Computed values

At the a fit to the RPA's screening (on r²SCAN's bands) level, Cs₄Te₃S₃ in P2₁/m shows an inverse screening radius of 1.15 Å⁻¹.

According to HSE, CaGd₂ThAs₄ in R-3m has a calculated band gap of 0.35 eV.

At the G0W0 from r²SCAN level, HfTi₃O₈ in P-4m2 (gap: G0W0) shows a minimum vertical gap from one-shot GW before the excitonic correction of 4.08 eV.

According to r²SCAN, silicon(IV) sulfide in P4/nmm has a modulus of rigidity (G) of 5 GPa and an E-modulus of 13 GPa.